First-principles data

compound & symmetry & system & lab value & functional & work function φ [eV] \\
\hline
monoclinic YNbSe4 & P2/m, #10 & two-dimensional structure, 1 ML & - & vdW-DF & 5.8 \\
delta-HfN & - & (001)-oriented surface, 4.5 Å thick film & HfN (Fm-3m): work function 3.7 eV & RPBE & 1.9 \\
fct FePt & - & (101)-oriented surface, 4.4 Å thick film & - & PBE & 4.7 \\
CdIn2 & - & slab cut parallel to the (001) plane, ~8 Å slab cut parallel to the {111} planes of the cubic parent structure & - & WC & 4.1 \\
NbW2S6 & Cm & sheet, 1 layer & - & LDA & 6.1 \\
AgO & P42/mmc & (101) surface, 5.6 Å film & - & PBEsol & 5.7 \\
MoWN2 & P-6m2 & (11-20) surface, 8.5 Å film & - & rev-vdW-DF2 & 4.7 \\
tetragonal NaBi & P4/mmm, #123 & (110)-oriented surface, 19.2 Å thick film & - & r2SCAN & 3.1 \\
TiN & - & (110)-oriented surface, 7.5 Å thick film & TiN (Fm-3m): work function 3.75 eV & LDA & 3.1 \\
monoclinic Ru2CSi & P2_1, #4 & (100)-oriented surface, 13.2 Å thick film & - & PBE & 4.2 \\
tetragonal GeO2 & I4_1/amd, #141 & (001)-oriented surface, 9.1 Å thick film & GeO2 (rutile, P42/mnm): work function 5.5 eV & PBEsol & 6.7 \\
tetragonal ThGaSi & I-4m2, #119 & (100)-oriented surface, 8.3 Å thick film & - & r2SCAN & 3.9 \\
cubic SrHg & Pm-3m, #221 & (110)-oriented surface, 11.4 Å thick film & - & PBE & 2.9 \\
CoNiGe2 & Pmn21 & (010) surface, 21.3 Å film & - & PBE & 4.6 \\
GeCrTe3 & - & vanadium atom occupying a chromium lattice site in a sheet, dopant: V, 25% & - & PBEsol & 5.0 \\
WRuO4 & - & (100) film, about 10 Å thick ({110} on the underlying tetragonal axes), with S for the outermost O & - & LDA & 5.1 \\